gas-phase dissociation InMe(SH)⁺ → In(SH)⁺ + CH3 | ωB97M-V//ωB97X-D3(BJ) (remark: not checked against measurements) | dissociation energy (T = 0 K): 2.87 eV
diamond cubic Si (Fd-3m), Pt on Si's site | DD-RSH-CAM (remark: not converged with the cell's size; unreliable, as a larger cell changes the relaxation energy greatly) | average phonon energy for electron capture in charge state +1: 34 meV
H adatom on Rh(111) precovered with 5.1 H atoms per nm², supercell area of 1.57 nm² | rev-vdW-DF2 (remark: this method missed its lab check on clean surfaces) | energy of formation from H2(g): -0.50 eV
gaseous MoCpMe(CO)3 | PBE0-D3(BJ) | molecular dipole: 3.94 D | HOMO energy level: -6.41 eV | calculated frontier orbital energy gap: 5.11 eV | zero-point correction: 386.9 kJ/mol | S°(298 K): 474 J/(mol K) | harmonic frequency of the mode with the highest IR intensity: 2047 1/cm
organosilicate glass (SiCOH) with one methyl group to three Si (modelled as Si30C10O55H30), reaction Si-O + NH3 → Si-NH2 + H-O of one molecule with one Si-O bond, at one 1.63 Å bond picked for a low transition state, with the attacked Si bonded to 4 O, and the leaving O to 2 Si at an angle of 126° to the bond, with the molecule beside it, before it reacts | r2SCAN+rVV10 (remark: the glass is a bond-switching model) | QTAIM charge of the attacked Si center: 3.26 e | Bader effective charge of the departing O atom: -1.63 e | Bader charge q of the N from the incoming molecule: -1.20 e | Bader charge q(H) of the transferred atom: 0.42 e
H2Se on the bare molybdenum (110) surface, molecular adsorption, coverage 0.89 nm⁻² | vdW-DF2 (remark: at best metastable, as a reacted form is lower in r2SCAN+rVV10) | shortest interfacial Se-Mo bond, adsorbate Se to substrate Mo: 2.75 angstrom
*SiH2N(C(CH3)(NCH3))(CH3) → *Me-amd + *SiH2 on RuSi(110) (CsCl type, Ru/Si-term.), Me-amd: N,N'-dimethylacetamidinate | optB88-vdW//rev-vdW-DF2 (remark: the same calculation in rev-vdW-DF2 missed its lab check) | barrier height from the adsorbed reactant to the transition state: 0.75 eV
TiN(001)/amorphous HfO2/TiN(001), O atom (bonded to 2 Hf at 2.00 Å and 1 Ti at 2.04 Å; 2.9 Å from the defect's centre; 2.0 Å into the amorphous HfO2 from the electrode's outer plane) at O on N's site (in the electrode's outer plane) in a stack | LAK ΔSCF on r2SCAN geometries (remark: atoms' shifts narrowly missed their lab check; one small model of the interface; the stack has a lower, rebuilt form; the oxide's binding energies are probably too high) | O 1s binding energy relative to the Fermi level, calibrated to one measured line: 531.02 eV
clean Ru(0001) surface, reaction HfCl4 → HfCl3* + Cl* at a full inhibitor layer of acetic acid (bound by AcOH → C2H3O2* + ½ H2; 7.6 per nm²), surface cell area 1.57 nm² | r2SCAN+rVV10 (remark: the inhibitors move aside, over an unknown barrier) | Bader partial charge on the reacting Ru atom in the transition-state structure: 0.17 e | Bader partial charge on the reacting Hf atom in the transition-state structure: 2.47 e | Bader partial charge on the reacting Cl atom in the transition-state structure: -0.59 e
one added water molecule (whole or as two hydroxyls) in amorphous In-Ga-Zn oxide (In:Ga:Zn = 4:2:3), at a site beside a void where it rests at charge 0 as two hydroxyls, with O bonded to Zn at 2.00 Å, In at 2.28 Å, In at 2.30 Å, and O bonded to Ga at 1.92 Å, In at 2.25 Å | r2SCAN meta-GGA (remark: a learned potential made the glass; not checked against measurements, and a related check on crystals missed; one site in one model) | energy of the hydroxyl pair with respect to the undissociated molecule: -0.89 eV
an isolated pair of neutral Na and Ni atoms, lowest electronic state found, classical scattering by the repulsive part of the potential, by centre-of-mass energy | scalar-relativistic LDA (remark: not checked against measurements) | transport cross section at 100 eV: 2.63 Å² | transport cross section at 300 eV: 1.53 Å² | transport cross section at 1000 eV: 0.726 Å² | transport cross section at 3000 eV: 0.336 Å²
Be-alloyed rock-salt MgO containing 4 Be in place of Mg per 16 formula units, (111) thin film clamped to the NbN substrate lattice, modeled by one SQS in space group P1 | r2SCAN+rVV10 (remark: not checked against measurements; the rock-salt cell is probably only metastable; the rock-salt cell is far from its ideal form; for one orientation of the dopants) | strain energy E_strain relative to the zero-stress cell: 55.8 meV per formula unit | mean biaxial stress (negative if compressive): -0.3 GPa | in-plane biaxial strain (tensile positive): 5.99 %
α-GeTe (R3m), silver at the germanium position, μ_i = μ_i(pure element) for every species | HSE06 hybrid DFT (remark: not checked against measurements) | formation energy (E_F = E_g/2): -0.44 eV | most stable charge state with the Fermi level at midgap: -1 e | formation energy in the -1 charge state with the Fermi level at the valence band maximum: -0.07 eV
H-terminated Si0.5Ge0.5(100)-(2×1) with one H per dimer atom, etch step (*Ge)2(*SiH)GeH + F(g) → (*Ge)2(*SiH)Ge• + HF(g) (F• taking H), cell area 1.22 nm² | r2SCAN+rVV10 (remark: its k-points omit Γ, so the gap may be too wide; one random arrangement of the alloy) | slab HOMO energy vs. vacuum before the reaction step: -5.06 eV | energy of the lowest unoccupied state of the initial slab, referenced to vacuum: -3.37 eV | vacuum-aligned highest occupied level of the product slab, free of gaseous products: -4.99 eV | lowest unoccupied energy level of the slab relative to vacuum after the reaction step and removal of any gaseous product: -4.10 eV
non-crystalline In-Ga oxide of metal composition In:Ga = 1:1, Ga atom (bonded to 4 O; 4.00 Å from the defect) at an O vacancy holding one H (charge -1; as H on metal; the missing O was bonded to 1 In and 2 Ga; nearest metals Ga at 1.9 Å, Ga at 2.0 Å, In at 2.2 Å, In at 3.1 Å and Ga at 3.2 Å) | r2SCAN meta-GGA (remark: such values missed their lab check; a learned potential made the glass; it may ionize in a larger cell; metals trap two of the electrons, and in HSE06 such forms are almost never as stable as charge +1) | ⁷¹Ga C_Q: 28.8 MHz | EFG asymmetry parameter η: 0.89
gas-phase dissociative electron attachment e⁻ + In(O)Me → InO⁻ + CH3 | ωB97M-V//ωB97X-D3(BJ) (remark: not checked against measurements) | 0 K thermochemical limit for the reaction: 0.05 eV